an m-HfO2 (-111) slab in vacuum (P21/c, 6 cation layers) (bare slab, 2 In_Hf + 1 V_O per 44 Å² cell, In in the 2nd cation layer) was studied in PBEsol on r2SCAN+rVV10 geometries (remark: not checked against measurements; includes a move of the O vacancy to the surface), where its solution energy (taking up bixbyite In2O3 and giving off monoclinic HfO2) equals 0.761 eV per In and its change on doping in the vacuum-level step (face near the dopants minus far face) equals -0.76 eV.

Within r2SCAN + harmonic transition-state theory, near-interface oxygen vacancy in a-La2O3/a-SiO2 (0.8 Å into the amorphous La2O3 from interface 2, total charge +1, reaction: H in the O vacancy → the vacancy + H on a nearby anion) (remark: one path at one site in one model; only H's modes are counted; no tunnelling; not checked against measurements) is found to have a kinetic isotope effect on the forward rate, hydrogen over deuterium (at 125 °C) of 2.2, a kinetic isotope effect on the forward rate, hydrogen over deuterium (at 400 °C) of 1.7, a kinetic isotope effect on the reverse rate, hydrogen over deuterium (at 125 °C) of 3.9 and a kinetic isotope effect on the reverse rate, hydrogen over deuterium (at 400 °C) of 2.3.

One impact of a neutral 50 eV Ar atom on α-quartz SiO2(0001) with 9.7 geminal silanols/nm² and 2.8 added HCl/nm² (incident along the normal, on a line that passes 1.88 Å from Cl 2.1 Å above the top and 0.48 Å from H 0.6 Å above the top, slab at 0 K, depths below the host's highest atom, negative above it) was studied in r2SCAN molecular dynamics (remark: one trajectory, not a mean), where its distance from the projectile to its nearest atom (at 0.8 fs) equals 3.71 Å, its distance from the projectile to its nearest atom (at 5 fs) equals 3.17 Å, its distance from the projectile to its nearest atom (at 9.2 fs) equals 2.68 Å, its distance from the projectile to its nearest atom (at 13.4 fs) equals 2.28 Å, its distance from the projectile to its nearest atom (at 17.6 fs) equals 2.06 Å and its distance from the projectile to its nearest atom (at 22 fs) equals 1.68 Å.

A pair made of a Mg substitutional on Si and antisite Si on the N sublattice in beta-N4Si3 [P6_3/m] (charge 0, spin 1/2, on the N site with 3 Si at a mean 1.73 Å, about Cs symmetry, nucleus: N with 3 Si at 1.72 to 1.77 Å, 4.57 Å from the atom with the most spin) was studied in r2SCAN on HSE06 geometries, where its quadrupole coupling eQVzz/h of ¹⁴N equals -1.90 MHz and its net spin on the atom (in its Voronoi cell) equals 0.091 electrons.